At the GGA-PBEsol level, CaGa₂Se₄ (space group I-4) (remark: doubtful) shows a direction-averaged hole mass m_h (harmonic mean) of 1.334 m_e. At the LDA level, Zn₃SSe₂ (space group P3m1) (+1% strain along [1-100], no Poisson relaxation) shows a direction-averaged hole mass m_h (harmonic mean) of 0.244 m_e, a total energy per atom referenced to zero strain of 0.827 meV/atom and an applied uniaxial stress (σ > 0 for tension) of 1.262 GPa. According to r2SCAN+D4, B8 BaO ([1-100] axis strained uniaxially by -2.4%) (remark: doubtful) has a direction-averaged hole mass m_h (harmonic mean) of 0.941 m_e. At the mBJ level, Mg₃CdZn₂O₆ (space group Pm) (remark: doubtful) shows a direction-averaged hole mass m_h (harmonic mean) of 1.343 m_e. At the GLLB-SC level, ordered Hf₀.₇₅Zr₀.₂₅O₂ (space group P-42m) ([001] axis strained uniaxially by -1%) (remark: doubtful) shows a direction-averaged hole mass m_h (harmonic mean) of 1.439 m_e. According to GLLB-SC, CsPbBrCl₂ perovskite (space group P4/mmm) has a direction-averaged hole mass m_h (harmonic mean) of 0.222 m_e. At the r²SCAN level, SrCaHf₂O₆ (space group Imm2) (remark: doubtful) shows a direction-averaged hole mass m_h (harmonic mean) of 2.124 m_e. At the GGA-PBEsol level, MnGe₃SSe₃ (space group R3m) (remark: doubtful: the gap is so narrow that the bands may be inverted) shows a direction-averaged hole mass m_h (harmonic mean) of 0.060 m_e. At the GGA-PBEsol level, hexagonal Na₃Sb (space group P6₃/mmc) (biaxially strained by -1.5% in the (0001) plane) shows a direction-averaged hole mass m_h (harmonic mean) of 0.198 m_e, a total energy per atom referenced to zero strain of 3.462 meV/atom and an average in-plane stress (tensile positive) of -0.958 GPa. At the SCAN level, Mg2Zn3O5 (space group Cm) (remark: doubtful) shows a direction-averaged hole mass m_h (harmonic mean) of 0.832 m_e. At the GGA-PBEsol level, Ba₃SeTe₂ (space group P-6m2) shows a direction-averaged hole mass m_h (harmonic mean) of 0.422 m_e, a modulus of rigidity (Hill average) of 17.13 GPa, a Hill Young's modulus E_H of 43.92 GPa, a stiffness matrix element C11 of 50.42 GPa and a stiffness matrix element C12 of 24.20 GPa. According to r2SCAN+D3(BJ), AlB₃N₄ (space group Imm2) (pressure: 3 GPa) (remark: doubtful) has a direction-averaged hole mass m_h (harmonic mean) of 1.139 m_e. At the GGA-PBE level, SnGe₃Si₂N₈ (space group Pm) (+3% shear deformation between [001] and [010]) (remark: doubtful) shows a direction-averaged hole mass m_h (harmonic mean) of 1.569 m_e. According to LDA, Na2CoGaO4 (space group P-3m1) has a direction-averaged hole mass m_h (harmonic mean) of 7.003 m_e. At the GGA-PBE level, zircon-type TmVO₄ ([110] axis strained uniaxially by +2%) (remark: doubtful: the gap is so narrow that the bands may be inverted) shows a direction-averaged hole mass m_h (harmonic mean) of 7.241 m_e. At the GGA-PBEsol level, ordered Ge₂.₅Si₀.₅N₄ (space group Pm) (remark: doubtful) shows a direction-averaged hole mass m_h (harmonic mean) of 7.010 m_e. At the GGA-PBE level, NaCa₂LaTi₄O₁₂ (space group P-42m) (biaxially strained by +1.6% in the (100) plane) shows a direction-averaged hole mass m_h (harmonic mean) of 1.847 m_e, a total energy per atom referenced to zero strain of 6.225 meV/atom and an average in-plane stress (tensile positive) of 5.202 GPa. According to rev-vdW-DF2, ordered GaSe₀.₅S₀.₅ (space group P-6m2) (biaxially strained by -3.6% in the (0001) plane) has a direction-averaged hole mass m_h (harmonic mean) of 0.355 m_e, a total energy per atom referenced to zero strain of 25.44 meV/atom and an average in-plane stress (tensile positive) of -5.005 GPa. At the GGA-PBE level, Na2PtH4 (space group I4/mmm) (-1.5% biaxial strain in the (100) plane) (remark: doubtful) shows a direction-averaged hole mass m_h (harmonic mean) of 2.088 m_e. At the GGA-PBEsol level, CsAlS2 (space group Fd-3m) (remark: doubtful) shows a direction-averaged hole mass m_h (harmonic mean) of 0.906 m_e. According to r²SCAN, ordered Hf₀.₅Ti₀.₅Se₂ (space group P2₁/m) (remark: doubtful) has a direction-averaged hole mass m_h (harmonic mean) of 0.332 m_e. At the GGA-PBEsol level, MgZnSi₂O₆ (space group R3) (remark: doubtful) shows a direction-averaged hole mass m_h (harmonic mean) of 2.215 m_e. At the GGA-PBEsol level, SrCdF₄ (space group P4/mmm) shows a direction-averaged hole mass m_h (harmonic mean) of 2.094 m_e. According to GGA-PBE, Sr₂TiZrO₆ (space group P4/mmm) (remark: doubtful) has a direction-averaged hole mass m_h (harmonic mean) of 1.315 m_e. According to PBE+D3(BJ), ordered In₀.₅Al₁.₅O₃ (space group Cm) (biaxially strained by +0.5% in the (001) plane) has a direction-averaged hole mass m_h (harmonic mean) of 2.761 m_e, a total energy per atom referenced to zero strain of 0.469 meV/atom and an average in-plane stress (tensile positive) of 1.393 GPa. According to GFN1-xTB (tight binding), ordered Si₂.₅Ge₀.₅N₄ (space group Cc) ((001) plane strained biaxially by +2%, remaining dimensions unchanged) (remark: doubtful) has a direction-averaged hole mass m_h (harmonic mean) of 2.498 m_e. According to GGA-PBEsol, InAl₂Sb₃ (space group P3m1) (pressure: 4.5 GPa) has a direction-averaged hole mass m_h (harmonic mean) of 0.157 m_e. At the PW91 level, LaBiSe₂Cl₂ (space group P4mm) shows a direction-averaged hole mass m_h (harmonic mean) of 1.125 m_e. At the GGA-PBEsol level, ordered In₀.₈Al₀.₂N (space group I4/mmm) shows a direction-averaged hole mass m_h (harmonic mean) of 0.591 m_e. According to GLLB-SC, Zn6S5Se (space group P3m1) (+1.5% biaxial strain in the (0001) plane) has a direction-averaged hole mass m_h (harmonic mean) of 0.470 m_e. At the PBE+D3(BJ) level, Mg₄SnSiO₈ (space group F-43m) (biaxially strained by +3% in the (001) plane) (remark: doubtful) shows a direction-averaged hole mass m_h (harmonic mean) of 2.909 m_e. According to LDA, MoSSe (space group P-6m2) has a direction-averaged hole mass m_h (harmonic mean) of 0.802 m_e.